Calculated properties

ordered In0.6Al0.2Ga0.2P0.2As0.8 (#5), -3% biaxial strain in the (100) plane by DFT-HSE06 (remark: doubtful: the result may have an error that comes from the set-up or the analysis) => mean in-plane normal stress in the tension-positive convention -3.085 GPa
BaZnGa2In (#119) by DFT-HSE06 => calculated bandgap energy 0.0 eV